First-principles data

* triclinic K5Li3BaMgNi2As4S4 (P-1, no. 2): r2SCAN meta-GGA magnetic moment per atom 0.00 μB/atom
* tetragonal Na4Li2RhSb4 (P4/mnc, no. 128): r²SCAN+rVV10 magnetic moment per atom 0.00 μB/atom
* rhombohedral RbSn2As2 (R-3m, no. 166): r²SCAN+rVV10 magnetic moment per atom 0.00 μB/atom
* orthorhombic HfW2B3 (Cmcm, no. 63): r2SCAN meta-GGA magnetic moment per atom 0.00 μB/atom
* NiPt2Ag2 (I4/mmm): r2SCAN meta-GGA magnetic moment per atom 0.00 μB/atom
* tetragonal Ni2InSi2 (I4/mmm, no. 139): r²SCAN+rVV10 magnetic moment per atom 0.00 μB/atom
* Hf3CoCu3Si2 (P-62m): r²SCAN+rVV10 (remark: the magnetic order is undecided) magnetic moment per atom 0.00 μB/atom
* monoclinic Y8HfN8F2 (C2/m, no. 12): r²SCAN+rVV10 magnetic moment per atom 0.00 μB/atom